Simulation summary

Formula, System, Theory, Remark, Result
silyl-transfer reaction Zn(CH₃)₂ + Si₂H₆ → Zn(SiH₃)(CH₃) + SiH₃CH₃ in the gas phase, -, transition-state theory with Eckart tunneling on PBE0-D3(BJ)//ωB97X-D3(BJ), not checked against measurements, "log10 of the rate constant in cm³ molecule⁻¹ s⁻¹ (100 °C, high-pressure limit) -33.9; log10 of the rate constant in cm³ molecule⁻¹ s⁻¹ (200 °C, high-pressure limit) -29.6; log10 of the rate constant in cm³ molecule⁻¹ s⁻¹ (300 °C, high-pressure limit) -26.9; log10 of the rate constant in cm³ molecule⁻¹ s⁻¹ (400 °C, high-pressure limit) -24.9"
a (001) superlattice of perovskite SrTiO3 and BaTiO3, "3 and 1 cation planes in turn, stress-free, space group Cm, pseudocubic axes a ≤ b", PBEsol on r²SCAN+rVV10 geometries, this method missed its lab check; its symmetry isn't settled, optical permittivity along a 6.20; optical permittivity along b 6.20; optical permittivity along c 6.16
clean (111) surface of iridium, "O atom (in Cl3MoO; bonded to Mo, and to Ir of the surface) of reacted MoOCl4 (split into Cl3MoO (on Ir) and Cl (on Ir)), surface concentration Γ = 0.98 nm⁻²", RPBE ΔSCF on r²SCAN+rVV10 geometries, "its lab check passed, but had no case like this; other products may be lower", "core-level O 1s binding energy (from the Fermi level, calibrated to one measured line) 530.20 eV"
"Al-substituted bare GaN(101̄0) (single Al, nearest same-type top-layer site not bonded to the reaction site)", "reaction NH3(g) → NH2* + H* (dissociative adsorption; NH2 goes to the Ga atom and H to the N atom) at two bonded surface atoms (bare Ga and bare N), 1.32 nm² supercell", ωB97M-V//r²SCAN+rVV10, not checked against measurements; the adsorbed state is at another site, adsorption energy before reaction (negative if bound) -1.94 eV